We ran LDA on a (010) slab of In5Se (Cm, No. 8) (7.7 Å film) (remark: doubtful: it includes the strain energy of another functional's geometry) and found that its surface energy is 0.48 J/m2.

When a 2D slab of TiZrHf2Se8 (P2, No. 3) (1 layer) is calculated with SOGGA, the calculated band gap is 0.15 eV.

We ran LDA on the (100) surface of Sr2Ca2SbBiO (I4mm) (11.9 Å film) and found that its calculated band gap is 0.00 eV.

We ran PET-OMat-S (machine-learned potential) on a neutral H interstitial in In6GaP4As3 (Cm) (28-atom cell, from the pure elements) and found that its defect formation energy is 0.72 eV.

We ran r2SCAN on a neutral Al-on-Ta antisite in TaCuAl6 (P4/mmm) (32-atom cell) and found that its density of states within about 0.4 eV of the Fermi level is 0.432 states/eV per atom.

When a substitutional Sn impurity at the Al site (site 2 of 3) in Al5Mo (P6322, No. 182) (1 in 30) is calculated with rev-vdW-DF2, the density of states within about 0.4 eV of the Fermi level is 0.203 states/eV per atom.

We ran r2SCAN on ordered W0.875Mo0.125 (Im-3m, No. 229) and found that its density of states within about 0.4 eV of the Fermi level is 0.436 states/eV per atom.

When a neutral Mg vacancy (next to 12 Mg) in NiZrMg14 (P-6m2, No. 187) (32-atom cell) is calculated with r2SCAN, the density of states within about 0.4 eV of the Fermi level is 0.512 states/eV per atom.